Within DFT (r2SCAN), wallisite (TlPbCuAs2S5) is found to have a barycentre of the filled part of the S 3p band referenced to the valence band edge Ev of -2.88 eV.
Within r2SCAN+rVV10, Ga2TeSeS (Cc) is found to have a barycentre of the filled part of the Te 5p band referenced to the valence band edge Ev of -2.21 eV, a number of electrons in occupied 4p states per Se atom of 4.4, a barycentre of the filled part of the Se 4p band referenced to the valence band edge Ev of -2.85 eV, a number of electrons in occupied 3p states per S atom of 4.6 and a barycentre of the filled part of the S 3p band referenced to the valence band edge Ev of -2.17 eV.
Within DFT (r2SCAN), K2Li2ThS4 (C2/m) is found to have a barycentre of the filled part of the S 3p band referenced to the valence band edge Ev of -1.12 eV.
Within r2SCAN+rVV10, monoclinic SnHCl3 (P21/c) is found to have a barycentre of the filled part of the Cl 3p band referenced to the valence band edge Ev of -2.34 eV.
monoclinic Rb2InTiCl6 (P21/c) was studied in r2SCAN+U+rVV10, where its barycentre of the filled part of the Ti 3d band referenced to the valence band edge Ev equals -2.44 eV, its number of electrons in occupied 3p states per Cl atom equals 5.6 and its barycentre of the filled part of the Cl 3p band referenced to the valence band edge Ev equals -2.99 eV.
Rb6US6 (R-3) was studied in r2SCAN+rVV10, where its barycentre of the filled part of the S 3p band referenced to the valence band edge Ev equals -1.15 eV.
K2SnBr4 (P21212) was studied in r2SCAN+rVV10, where its barycentre of the filled part of the Br 4p band referenced to the valence band edge Ev equals -2.23 eV.
Within DFT (r2SCAN), monoclinic Tl2Cr2TeS6 (C2/m) is found to have a barycentre of the filled part of the Te 5s band referenced to the valence band edge Ev of -11.82 eV, a number of electrons in occupied 5p states per Te atom of 2.9, a number of electrons in occupied 3p states per S atom of 4.6 and a barycentre of the filled part of the S 3p band referenced to the valence band edge Ev of -3.48 eV.
Within DFT (r2SCAN), monoclinic AgCd3PS6 (Cc) is found to have a barycentre of the filled part of the S 3p band referenced to the valence band edge Ev of -2.54 eV.
monoclinic Pb3Se2Br2 (C2/m) was studied in r2SCAN+rVV10, where its barycentre of the filled part of the Br 4p band referenced to the valence band edge Ev equals -2.66 eV.
Within r2SCAN+rVV10, trigonal Rb3Mg2SnCl9 (P-3m1) is found to have a barycentre of the filled part of the Cl 3p band referenced to the valence band edge Ev of -2.66 eV.
monoclinic TlHCl4 (C2/c) was studied in r2SCAN+rVV10, where its barycentre of the filled part of the Cl 3p band referenced to the valence band edge Ev equals -1.14 eV.